First-principles data

Crystal & Case & Functional & Remark & Result \\
\hline
a-SiO$_{2}$ with an OH site density of 4.1 sites/nm² & reaction O-H* + HfCp(OMe)3 → O-Hf(C5H5)(OMe)2* + MeOH (HfCp(OMe)3 = (cyclopentadienyl)trimethoxohafnium) at a full inhibitor layer of bis(dimethylamino)dimethylsilane (bound by SiMe2(NMe2)2 + H* → SiC4H12N* + C2H7N; 2.1 per nm²), less one molecule per cell,, 1.45 nm² supercell, gas pressure 10 Pa & transition-state theory on r2SCAN+rVV10 & not checked against measurements; one patch of a glass that a learned potential made; the reference layer relaxed to a lower form; the slab has a lower form; with estimated vibrations & lg(r$_{net}$ / s⁻¹) per site, competing pathways excluded, T = 150 °C 1.9; lg(r$_{net}$ / s⁻¹) per site, competing pathways excluded, T = 250 °C 0.5; lg(r$_{net}$ / s⁻¹) per site, competing pathways excluded, T = 350 °C -0.4 \\
bare Ru(0001) & reaction C4H10O3P* + H2O → BuPO3H2 + OH* at a full inhibitor layer of butylphosphonic acid (bound by BuPO3H2 → PC4H10O3* + ½ H2; 5.7 per nm²), 1.57 nm² cell, gas at 10 Pa & transition-state theory on r2SCAN+rVV10 & this method missed its lab check on layers' densities and losses; a higher saddle may lie on the way; a lower path may exist; includes a rearrangement of the surface; other bonds change too & lg(r$_{net}$ / s⁻¹) per site, competing pathways excluded, T = 150 °C -13.1; lg(r$_{net}$ / s⁻¹) per site, competing pathways excluded, T = 250 °C -10.6; lg(r$_{net}$ / s⁻¹) per site, competing pathways excluded, T = 350 °C -8.9; lg(r$_{net}$ / s⁻¹) per site, competing pathways excluded, T = 450 °C -7.6 \\
a-Al$_{2}$O$_{3}$ with an OH site density of 7.2 sites/nm² & reaction OH* + BuPO3H2 → O2P(OH)Bu* + H2O (BuPO3H2 = butylphosphonic acid), 1.11 nm² supercell, gas pressure 10 Pa & transition-state theory on optB88-vdW//r2SCAN+rVV10 & r2SCAN+rVV10 missed its lab check on sticking probabilities; no saddle was found; one patch of a glass that a learned potential made; other bonds change too; the path is probably at a poor site; the slab has a lower form; with estimated vibrations & lg(r$_{net}$ / s⁻¹) per site, competing pathways excluded, T = 150 °C -7.1; lg(r$_{net}$ / s⁻¹) per site, competing pathways excluded, T = 250 °C -2.5; lg(r$_{net}$ / s⁻¹) per site, competing pathways excluded, T = 350 °C 0.7; lg(r$_{net}$ / s⁻¹) per site, competing pathways excluded, T = 450 °C 2.7 \\
amorphous Si3N4 with 4.3 NH2 and 4.3 NH per nm² & reaction [C5H7O2]* + Hf(NMe2)4 → NMe2* + [C5H7O2]Hf(NMe2)3 (Hf(NMe2)4 = tetrakis(dimethylamido)hafnium) at a full inhibitor layer of acetylacetone (enol) (bound by Hacac + NH2* → C5H7O2* + NH3; 3.4 per nm²), 1.16 nm² cell, gas at 10 Pa & transition-state theory on optB88-vdW//r2SCAN+rVV10 & not checked against measurements; from a constrained structure, not a true saddle; its edge-sharing tetrahedra may be unusually reactive; one patch of a glass that a learned potential made; other bonds change too; the final products' energy is unknown; the slab has a lower form; with estimated vibrations & lg(r$_{net}$ / s⁻¹) per site, competing pathways excluded, T = 150 °C -59.1; lg(r$_{net}$ / s⁻¹) per site, competing pathways excluded, T = 250 °C -49.1; lg(r$_{net}$ / s⁻¹) per site, competing pathways excluded, T = 350 °C -42.3 \\
a-HfO$_{2}$ with an OH site density of 6.7 sites/nm² & reaction O-H* + HfCp2Cl2 → O-Hf(C5H5)Cl2* + CpH (HfCp2Cl2 = dichlorobis(cyclopentadienyl)hafnium) at a full inhibitor layer of acetic acid (bound by AcOH + OH* → C2H3O2* + H2O; 6.7 per nm²), less one molecule per cell,, 1.19 nm² supercell, gas pressure 10 Pa & transition-state theory on r2SCAN+rVV10 & not checked against measurements; a surface atom is drawn up, over an unknown barrier; from a constrained structure, not a true saddle; one patch of a glass that a learned potential made; the true top may be higher; with estimated vibrations & lg(r$_{net}$ / s⁻¹) per site, competing pathways excluded, T = 150 °C -12.0; lg(r$_{net}$ / s⁻¹) per site, competing pathways excluded, T = 250 °C -10.1; lg(r$_{net}$ / s⁻¹) per site, competing pathways excluded, T = 350 °C -8.9 \\
bare W(110) & reaction AlMe2(OiPr) → AlC4H10O* + CH3* (AlMe2(OiPr) = isopropoxodimethylaluminium) at a full inhibitor layer of bis(dimethylamino)dimethylsilane (bound by SiMe2(NMe2)2 → SiC4H12N* + C2H6N*; 1.3 per nm²), 1.48 nm² cell, gas at 10 Pa & transition-state theory on optB88-vdW//r2SCAN+rVV10 & not checked against measurements; from a constrained structure, not a true saddle; the product can fall back, so it assumes a further step that takes 1 s; the top may be a constrained point on the way into the layer; with estimated vibrations & lg(r$_{net}$ / s⁻¹) per site, competing pathways excluded, T = 150 °C -6.1; lg(r$_{net}$ / s⁻¹) per site, competing pathways excluded, T = 250 °C -8.0; lg(r$_{net}$ / s⁻¹) per site, competing pathways excluded, T = 350 °C -9.2 \\